Simulation summary

* ZrTl2Ga (I4/mmm): r²SCAN density 10.80 g/cm³, mean distance to the nearest neighbour 2.953 Å, lattice constant a 4.176 Å, lattice constant c 10.04 Å, mean distance from the Tl site to its 12 nearest neighbours 3.161 Å
* GeSnC (I4₁md, tetragonal): r²SCAN density 6.091 g/cm³, mean distance to the nearest neighbour 2.134 Å, lattice constant a 3.654 Å, lattice constant c 16.61 Å, mean distance from the Sn site to its 2 nearest neighbours 2.224 Å
* Ti₃N₂O (C2/m, monoclinic): r²SCAN density 5.401 g/cm³, mean distance to the nearest neighbour 2.083 Å, lattice constant a 5.204 Å, lattice constant b 9.043 Å, lattice constant c 5.202 Å, β of the conventional cell 109.5 °
* MgZrCoRh (P-42m): r²SCAN density 7.477 g/cm³, mean distance to the nearest neighbour 2.699 Å, lattice constant a 6.318 Å, lattice constant c 6.173 Å, mean distance from the Co site to its 8 nearest neighbours 2.715 Å
* Al₇N₂P₅ (I4̄m2, tetragonal): r²SCAN density 2.598 g/cm³, mean distance to the nearest neighbour 2.193 Å, lattice constant a 3.665 Å, lattice constant c 35.37 Å, mean distance from the Al site to its 4 nearest neighbours 2.237 Å
* UFeSn (P-62m): GGA-PBEsol (remark: doubtful) density 12.45 g/cm³, mean distance to the nearest neighbour 2.717 Å, lattice constant a 6.967 Å, lattice constant c 3.927 Å, mean distance from the Sn site to its 12 nearest neighbours 2.959 Å
* W3TaSe8 (P-6m2): r2SCAN+D3(BJ) density 9.025 g/cm³, mean distance to the nearest neighbour 2.545 Å, lattice constant a 3.338 Å, lattice constant c 26.01 Å, mean distance from the Ta site to its 6 nearest neighbours 2.568 Å
* Ca₂MgAg₄Cd₃ (P4̄m2, tetragonal): r²SCAN density 6.243 g/cm³, mean distance to the nearest neighbour 2.860 Å, lattice constant a 4.278 Å, lattice constant c 12.69 Å, mean distance from the Cd site to its first shell of neighbours 2.790 Å
* TaC₂ (P6/mmm, hexagonal): r²SCAN density 12.35 g/cm³, mean distance to the nearest neighbour 2.051 Å, lattice constant a 3.244 Å, lattice constant c 3.023 Å, mean distance from the C site to its 3 nearest neighbours 1.873 Å
* Ca₂IrInO₆ (C2/m, monoclinic): r²SCAN density 6.418 g/cm³, mean distance to the nearest neighbour 2.060 Å, lattice constant a 9.575 Å, lattice constant b 5.616 Å, lattice constant c 5.630 Å, β of the conventional cell 124.3 °
* Mg₂Fe₃In (R3̄m, rhombohedral): GGA-PBEsol density 5.892 g/cm³, mean distance to the nearest neighbour 2.642 Å, lattice constant a 4.955 Å, lattice constant c 13.16 Å, mean distance from the In site to its 6 nearest neighbours 2.619 Å
* TaW2Ge (Ama2): r²SCAN density 16.31 g/cm³, mean distance to the nearest neighbour 2.581 Å, lattice constant a 5.021 Å, lattice constant b 7.104 Å, lattice constant c 7.094 Å, mean distance from the Ge site to its 12 nearest neighbours 2.806 Å
* SrCr2NiF8 (Cmmm): GGA-PBEsol density 4.099 g/cm³, mean distance to the nearest neighbour 2.034 Å, lattice constant a 6.786 Å, lattice constant b 7.238 Å, lattice constant c 6.637 Å, mean distance from the Cr site to its 6 nearest neighbours 2.035 Å
* MgSn₂Sb₂ (R3̄m, rhombohedral): r²SCAN density 5.897 g/cm³, mean distance to the nearest neighbour 2.973 Å, lattice constant a 4.312 Å, lattice constant c 26.50 Å, mean distance from the Sb site to its 6 nearest neighbours 3.001 Å
* Ca₃FeNb₂O₉ (P3̄m1, trigonal): r²SCAN density 4.526 g/cm³, mean distance to the nearest neighbour 2.114 Å, lattice constant a 5.586 Å, lattice constant c 6.867 Å, mean distance from the Ca site to its 12 nearest neighbours 2.797 Å
* HgZn₃S₃Se (P3m1, trigonal): GGA-PBEsol density 5.550 g/cm³, mean distance to the nearest neighbour 2.366 Å, lattice constant a 3.893 Å, lattice constant c 13.04 Å, mean distance from the Hg site to its 4 nearest neighbours 2.573 Å
* RbCuCrTe₂ (I4̄m2, tetragonal): r²SCAN density 5.283 g/cm³, mean distance to the nearest neighbour 2.913 Å, lattice constant a 4.338 Å, lattice constant c 15.24 Å, mean distance from the Cr site to its 8 nearest neighbours 2.882 Å
* Ir₄CuAuZn₆ (P2/m, monoclinic): r²SCAN density 14.40 g/cm³, mean distance to the nearest neighbour 2.574 Å
* CaOsF₆ (R3̄m, rhombohedral): GGA-PBEsol density 5.731 g/cm³, mean distance to the nearest neighbour 2.017 Å, lattice constant a 7.017 Å, lattice constant c 7.019 Å, mean distance from the Ca site to its 12 nearest neighbours 2.639 Å
* H5AsCl2 (Imm2): rev-vdW-DF2 density 1.624 g/cm³, mean distance to the nearest neighbour 1.532 Å, lattice constant a 6.346 Å, lattice constant b 6.946 Å, lattice constant c 6.999 Å, mean distance from the As site to its 4 nearest neighbours 1.525 Å
* PbTeWO6 (P3): r²SCAN density 7.453 g/cm³, lattice constant a 5.634 Å, lattice constant c 4.981 Å, mean distance from the Pb site to its 6 nearest neighbours 2.608 Å
* Ti₂PtSiGe (Immm, orthorhombic): r²SCAN density 8.551 g/cm³, mean distance to the nearest neighbour 2.467 Å, lattice constant a 7.657 Å, lattice constant b 8.909 Å, lattice constant c 8.917 Å
* wurtzite ZnTe: GGA-PBEsol density 5.776 g/cm³, mean distance to the nearest neighbour 2.620 Å, lattice constant a 4.269 Å, lattice constant c 7.029 Å, shortest distance from Zn to another atom 2.620 Å [measured: a = 4.31, c = 7.09 Å (hexagonal high-temperature form, high-temperature form, above 430 C); ZnTe (zincblende, F-43m): density = 5.7 g/cm³]
* Zr₃Rh₄Ni (P4/mmm, tetragonal): r²SCAN density 9.486 g/cm³, mean distance to the nearest neighbour 2.764 Å, lattice constant a 4.438 Å, lattice constant c 6.613 Å, mean distance from the Zr site to its 14 nearest neighbours 2.949 Å
* 1T-SnSe2 (P-3m1): r2SCAN+D3(BJ) density 5.824 g/cm³, mean distance to the nearest neighbour 2.713 Å, lattice constant a 3.826 Å, lattice constant c 6.222 Å, shortest distance from Sn to another atom 2.713 Å [measured: density = 6.01 g/cm³ (trigonal), a = 3.81, c = 6.14 Å (single crystal)]
* YRu4Si6 (I-42m): r²SCAN density 6.215 g/cm³, mean distance to the nearest neighbour 2.395 Å, lattice constant a 6.325 Å, lattice constant c 8.838 Å, mean distance from the Si site to its 4 nearest neighbours 2.439 Å
* zinc-blende BeS, +1% (001) biaxial strain: HSE density 2.361 g/cm³, mean distance to the nearest neighbour 2.109 Å, shortest distance from S to its first shell of neighbours 2.109 Å, longest distance from S to its first shell of neighbours 2.109 Å, strain normal to the (001) plane -0.775 % [measured: unstrained BeS (ZnS type, F-43m): density = 2.36 g/cm³]
* V₂CuGa (Ama2, orthorhombic): r²SCAN density 7.362 g/cm³, mean distance to the nearest neighbour 2.390 Å, lattice constant a 4.474 Å, lattice constant b 6.832 Å, lattice constant c 6.941 Å, mean distance from the Cu site to its 14 nearest neighbours 2.756 Å
* CmSe₂ (P4/nmm, tetragonal): GGA-PBEsol density 9.874 g/cm³, mean distance to the nearest neighbour 2.934 Å, lattice constant a 4.050 Å, lattice constant c 8.303 Å, mean distance from the Cm site to its 9 nearest neighbours 3.003 Å
* NaBaSnNbO₆ (F4̄3m, cubic): GGA-PBEsol density 5.904 g/cm³, mean distance to the nearest neighbour 2.161 Å, lattice constant a 8.074 Å, mean distance from the Sn site to its 6 nearest neighbours 2.060 Å
* Sr₂ZrPdO₆ (P4/mmm, tetragonal), ordered P4/mmm structure with 67% unlike-atom pairs: r²SCAN density 5.883 g/cm³, mean distance to the nearest neighbour 2.166 Å
* NbMn₈Fe₃ (P3m1, trigonal): GGA-PBEsol (remark: doubtful) density 8.639 g/cm³, mean distance to the nearest neighbour 2.346 Å, lattice constant a 4.556 Å, lattice constant c 7.486 Å, mean distance from the Fe site to its 16 nearest neighbours 2.693 Å